First-principles data

## orthorhombic O4 Sb1 Ta1 (#52), electrons
HSE06 + spin-orbit coupling results
Seebeck coefficient (1e+18 cm⁻³ doping, 300 K): -632 μV/K
Seebeck coefficient (1e+19 cm⁻³ doping, 300 K): -434 μV/K
Seebeck coefficient (1e+20 cm⁻³ doping, 300 K): -246 μV/K
Seebeck coefficient (1e+21 cm⁻³ doping, 300 K): -92 μV/K

## KBPO4F (Cc), electrons
r2SCAN + spin-orbit coupling results
Seebeck coefficient (1e+18 cm⁻³ doping, 300 K): -422 μV/K
Seebeck coefficient (1e+19 cm⁻³ doping, 300 K): -228 μV/K
Seebeck coefficient (1e+20 cm⁻³ doping, 300 K): -72 μV/K

## monoclinic Pt1 Se4 Sn1 (#10), holes
r2SCAN + spin-orbit coupling results
remark: The undoped crystal's own electrons and holes change the coefficient by 10 μV/K or more up to 10¹⁸ per cm³ at 600 K and up to 10¹⁹ at 900 K, and the second set's often at heavier doping and lower temperature too. Those values hang on the gap, and on giving electrons and holes the same relaxation time. r2SCAN usually makes a gap too narrow. HSE06 gives these bands a gap of 0.86 eV
Seebeck coefficient (1e+18 cm⁻³ doping, 300 K): 446 μV/K
Seebeck coefficient (1e+19 cm⁻³ doping, 300 K): 252 μV/K
Seebeck coefficient (1e+20 cm⁻³ doping, 300 K): 94 μV/K
Seebeck coefficient (1e+21 cm⁻³ doping, 300 K): 25 μV/K

## CdBeTe2 (I-42d), electrons
HSE06 + spin-orbit coupling results
Seebeck coefficient (1e+18 cm⁻³ doping, 300 K): -452 μV/K
Seebeck coefficient (1e+19 cm⁻³ doping, 300 K): -261 μV/K
Seebeck coefficient (1e+20 cm⁻³ doping, 300 K): -120 μV/K
Seebeck coefficient (1e+21 cm⁻³ doping, 300 K): -49 μV/K

## monoclinic O6 Sn5 (#14), electrons
r2SCAN + spin-orbit coupling results
Seebeck coefficient (1e+18 cm⁻³ doping, 300 K): -512 μV/K
Seebeck coefficient (1e+19 cm⁻³ doping, 300 K): -316 μV/K
Seebeck coefficient (1e+20 cm⁻³ doping, 300 K): -137 μV/K
Seebeck coefficient (1e+21 cm⁻³ doping, 300 K): -39 μV/K

## tetragonal As4 Be1 Ge2 Zn1 (#121), electrons
r2SCAN + spin-orbit coupling results
remark: The undoped crystal's own electrons and holes change the coefficient by 10 μV/K or more up to 10¹⁸ per cm³ at 300 K, up to 10¹⁹ at 600 K and up to 10¹⁹ at 900 K, and the second set's often at heavier doping and lower temperature too. Those values hang on the gap, and on giving electrons and holes the same relaxation time. r2SCAN can close a real gap. HSE06 gives these bands a gap of 0.37 eV
Seebeck coefficient (1e+18 cm⁻³ doping, 300 K): -100 μV/K
Seebeck coefficient (1e+19 cm⁻³ doping, 300 K): -116 μV/K
Seebeck coefficient (1e+20 cm⁻³ doping, 300 K): -38 μV/K

## spinel magnesium gallium oxide, holes
HSE06 + spin-orbit coupling results
Seebeck coefficient (1e+18 cm⁻³ doping, 300 K): 804 μV/K
Seebeck coefficient (1e+19 cm⁻³ doping, 300 K): 606 μV/K
Seebeck coefficient (1e+20 cm⁻³ doping, 300 K): 412 μV/K
Seebeck coefficient (1e+21 cm⁻³ doping, 300 K): 239 μV/K

## Bi6O8S (R-3), electrons
HSE06 + spin-orbit coupling results
Seebeck coefficient (1e+18 cm⁻³ doping, 300 K): -511 μV/K
Seebeck coefficient (1e+19 cm⁻³ doping, 300 K): -315 μV/K
Seebeck coefficient (1e+20 cm⁻³ doping, 300 K): -138 μV/K
Seebeck coefficient (1e+21 cm⁻³ doping, 300 K): -33 μV/K

## tetragonal Hf3 Ni4 Sb4 (#121), electrons
r2SCAN + spin-orbit coupling results
remark: The undoped crystal's own electrons and holes change the coefficient by 10 μV/K or more up to 10¹⁸ per cm³ at 600 K and up to 10¹⁹ at 900 K, and the second set's often at heavier doping and lower temperature too. Those values hang on the gap, and on giving electrons and holes the same relaxation time. HSE06 gives these bands a gap of 0.84 eV
Seebeck coefficient (1e+18 cm⁻³ doping, 300 K): -574 μV/K
Seebeck coefficient (1e+19 cm⁻³ doping, 300 K): -377 μV/K
Seebeck coefficient (1e+20 cm⁻³ doping, 300 K): -189 μV/K
Seebeck coefficient (1e+21 cm⁻³ doping, 300 K): -55 μV/K

## orthorhombic Co1 Ge1 Ta1 (#62), electrons
HSE06 + spin-orbit coupling results
Seebeck coefficient (1e+18 cm⁻³ doping, 300 K): 10 μV/K
Seebeck coefficient (1e+19 cm⁻³ doping, 300 K): 10 μV/K
Seebeck coefficient (1e+20 cm⁻³ doping, 300 K): 9 μV/K
Seebeck coefficient (1e+21 cm⁻³ doping, 300 K): -12 μV/K

## Ta2FePtSn2 (I-42d), holes
r2SCAN + spin-orbit coupling results
remark: The undoped crystal's own electrons and holes change the coefficient by 10 μV/K or more up to 10¹⁹ per cm³ at 900 K, and the second set's often at heavier doping and lower temperature too. Those values hang on the gap, and on giving electrons and holes the same relaxation time. HSE06 gives these bands a gap of 1.33 eV
Seebeck coefficient (1e+18 cm⁻³ doping, 300 K): 672 μV/K
Seebeck coefficient (1e+19 cm⁻³ doping, 300 K): 474 μV/K
Seebeck coefficient (1e+20 cm⁻³ doping, 300 K): 279 μV/K
Seebeck coefficient (1e+21 cm⁻³ doping, 300 K): 105 μV/K

## ABW-type CsAlSiO4, holes
r2SCAN + spin-orbit coupling results
Seebeck coefficient (1e+18 cm⁻³ doping, 300 K): 736 μV/K
Seebeck coefficient (1e+19 cm⁻³ doping, 300 K): 538 μV/K
Seebeck coefficient (1e+20 cm⁻³ doping, 300 K): 343 μV/K
Seebeck coefficient (1e+21 cm⁻³ doping, 300 K): 162 μV/K

## AgInSe2 (R3m), holes
r2SCAN + spin-orbit coupling results
remark: The undoped crystal's own electrons and holes change the coefficient by 10 μV/K or more up to 10²⁰ per cm³ at 300 K, up to 10²¹ at 600 K and up to 10²¹ at 900 K, and the second set's often at heavier doping and lower temperature too. Those values, of which some even have their sign reversed, hang on the overlap, and on giving electrons and holes the same relaxation time. r2SCAN can close a real gap. HSE06 gives these bands no gap
Seebeck coefficient (1e+18 cm⁻³ doping, 300 K): -32 μV/K
Seebeck coefficient (1e+19 cm⁻³ doping, 300 K): -31 μV/K
Seebeck coefficient (1e+20 cm⁻³ doping, 300 K): -21 μV/K
Seebeck coefficient (1e+21 cm⁻³ doping, 300 K): 41 μV/K

## hexagonal S2 Sc1 Tl1 (#194), holes
HSE06 + spin-orbit coupling results
Seebeck coefficient (1e+18 cm⁻³ doping, 300 K): 385 μV/K
Seebeck coefficient (1e+19 cm⁻³ doping, 300 K): 196 μV/K
Seebeck coefficient (1e+20 cm⁻³ doping, 300 K): 59 μV/K

## RbLi2(BH4)3 (P6222), electrons
r2SCAN + spin-orbit coupling results
Seebeck coefficient (1e+18 cm⁻³ doping, 300 K): -415 μV/K
Seebeck coefficient (1e+19 cm⁻³ doping, 300 K): -221 μV/K
Seebeck coefficient (1e+20 cm⁻³ doping, 300 K): -67 μV/K
Seebeck coefficient (1e+21 cm⁻³ doping, 300 K): -10 μV/K

## orthorhombic Cd1 Hg2 S3 (#36), electrons
HSE06 + spin-orbit coupling results
Seebeck coefficient (1e+18 cm⁻³ doping, 300 K): -208 μV/K
Seebeck coefficient (1e+19 cm⁻³ doping, 300 K): -69 μV/K

## tetragonal Cd1 Mg3 Te4 (#115), electrons
HSE06 + spin-orbit coupling results
Seebeck coefficient (1e+18 cm⁻³ doping, 300 K): -271 μV/K
Seebeck coefficient (1e+19 cm⁻³ doping, 300 K): -105 μV/K
Seebeck coefficient (1e+20 cm⁻³ doping, 300 K): -27 μV/K

## monoclinic Cu2 S1 Se1 Te1 Zr1 (#12), holes
r2SCAN + spin-orbit coupling results
remark: The undoped crystal's own electrons and holes change the coefficient by 10 μV/K or more up to 10¹⁹ per cm³ at 600 K and up to 10¹⁹ at 900 K, and the second set's often at heavier doping and lower temperature too. Those values hang on the gap, and on giving electrons and holes the same relaxation time. r2SCAN usually makes a gap too narrow. HSE06 gives these bands a gap of 0.70 eV
Seebeck coefficient (1e+18 cm⁻³ doping, 300 K): 422 μV/K
Seebeck coefficient (1e+19 cm⁻³ doping, 300 K): 233 μV/K
Seebeck coefficient (1e+20 cm⁻³ doping, 300 K): 69 μV/K

## tetragonal H5 Rb3 Zn1 (#140), holes
r2SCAN + spin-orbit coupling results
Seebeck coefficient (1e+18 cm⁻³ doping, 300 K): 511 μV/K
Seebeck coefficient (1e+19 cm⁻³ doping, 300 K): 315 μV/K
Seebeck coefficient (1e+20 cm⁻³ doping, 300 K): 138 μV/K
Seebeck coefficient (1e+21 cm⁻³ doping, 300 K): 39 μV/K

## tetragonal Al1 In1 Sb2 (#115), holes
HSE06 + spin-orbit coupling results
Seebeck coefficient (1e+18 cm⁻³ doping, 300 K): 336 μV/K
Seebeck coefficient (1e+19 cm⁻³ doping, 300 K): 187 μV/K
Seebeck coefficient (1e+20 cm⁻³ doping, 300 K): 84 μV/K

## Sc2TeSe2 (Immm), holes
r2SCAN + spin-orbit coupling results
remark: The undoped crystal's own electrons and holes change the coefficient by 10 μV/K or more up to 10¹⁸ per cm³ at 900 K, and the second set's often at heavier doping and lower temperature too. Those values hang on the gap, and on giving electrons and holes the same relaxation time. r2SCAN usually makes a gap too narrow. HSE06 gives these bands a gap of 1.16 eV
Seebeck coefficient (1e+18 cm⁻³ doping, 300 K): 336 μV/K
Seebeck coefficient (1e+19 cm⁻³ doping, 300 K): 155 μV/K
Seebeck coefficient (1e+20 cm⁻³ doping, 300 K): 60 μV/K
Seebeck coefficient (1e+21 cm⁻³ doping, 300 K): 40 μV/K

## orthorhombic Ca1 O3 Sn2 (#62), electrons
HSE06 + spin-orbit coupling results
Seebeck coefficient (1e+18 cm⁻³ doping, 300 K): -427 μV/K
Seebeck coefficient (1e+19 cm⁻³ doping, 300 K): -234 μV/K
Seebeck coefficient (1e+20 cm⁻³ doping, 300 K): -77 μV/K

## alpha-trizinc diphosphate, holes
r2SCAN + spin-orbit coupling results
Seebeck coefficient (1e+18 cm⁻³ doping, 300 K): 674 μV/K
Seebeck coefficient (1e+19 cm⁻³ doping, 300 K): 475 μV/K
Seebeck coefficient (1e+20 cm⁻³ doping, 300 K): 280 μV/K
Seebeck coefficient (1e+21 cm⁻³ doping, 300 K): 108 μV/K

## hexagonal La2 O9 Si3 (#176), holes
r2SCAN + spin-orbit coupling results
Seebeck coefficient (1e+18 cm⁻³ doping, 300 K): 702 μV/K
Seebeck coefficient (1e+19 cm⁻³ doping, 300 K): 504 μV/K
Seebeck coefficient (1e+20 cm⁻³ doping, 300 K): 308 μV/K
Seebeck coefficient (1e+21 cm⁻³ doping, 300 K): 122 μV/K